DFT results

r²SCAN gives hexagonal ZrTi6Sn6 intermetallic (P6/mmm) a magnitude of the spin contribution to the titanium magnetic moment in the presence of SOC of 0.73 μ_B.
r²SCAN gives rhombohedral YPt4Ga2Al intermetallic (R-3m) a product of resistivity and electron mean free path along the least favourable axis of 36.0 ×10⁻¹⁶ Ω m².
r²SCAN gives Li2UO4 (Pnma) an electron DOS effective mass of 40 m₀, an effective DOS N_c (T = 300 K) of 6.4e+21 cm^-3, an energy difference between the first and second conduction bands of 0.00 eV, an effective hole mass of 3.5 m₀, a m_dh* of 9.3 m₀ and an effective density of states in the valence band at 300 K of 7.2e+20 cm^-3.
r2SCAN+rVV10 predicts that monoclinic silver tin bromide AgSnBr3 (P21/m) has a per-atom electron population of the occupied Ag(4d) states of 9.9, a centre of gravity of the occupied Ag 4d states with respect to the top of the valence band of -2.25 eV, a per-atom electron population of the occupied Sn(5s) states of 1.9, a centre of gravity of the occupied Sn 5s states with respect to the top of the valence band of -5.12 eV, a per-atom electron population of the occupied Sn(5p) states of 1.5 and a per-atom electron population of the occupied Br(4p) states of 5.4.
r²SCAN gives tetragonal MnPd12Sn3 intermetallic (P4/mmm) a calculated band gap including spin-orbit coupling of 0.00 eV.
HSE gives monoclinic sodium copper cadmium selenide NaCuCdSe2 (P2/c) a calculated smallest direct band-gap energy E_g,dir of 2.76 eV and a calculated band gap including spin-orbit coupling of 2.44 eV.
r²SCAN predicts that triclinic silver gold selenide Ag5AuSe3 (P-1) has a per-atom electron population of the occupied Ag(4d) states of 9.9, an Ag 4d-band center vs. E_F (occupied states) of -4.17 eV, a per-atom electron population of the occupied Au(5d) states of 9.7, an Au 5d-band center vs. E_F (occupied states) of -4.00 eV, a per-atom electron population of the occupied Se(4p) states of 4.8 and a Se 4p-band center vs. E_F (occupied states) of -3.51 eV.
HSE gives triclinic C9H6AuClN3PS3 (P-1) a calculated E_g of 4.02 eV.
r²SCAN gives orthorhombic yttrium palladium phosphide YPd4P2 (Cmmm) a mean atomic volume of 16.0 Å3/atom.
r2SCAN+rVV10 predicts that orthorhombic Y3Sb2S (Immm) has a S 3p-band center vs. E_F (occupied states) of -5.03 eV.
r2SCAN+rVV10 predicts that rhombohedral PtSeS (R-3m) has an elastic shear modulus of 27.6 GPa, an elastic modulus of 69.3 GPa, a transverse contraction ratio of 0.26, a calculated density of 8.32 g/cm3, a bulk modulus under hydrostatic loading of 30.4 GPa and an A_U of 4.7.
r2SCAN+rVV10 gives monoclinic Sc2BrCl2 (C2/m) an energy spacing of the two uppermost valence bands of 0.20 eV.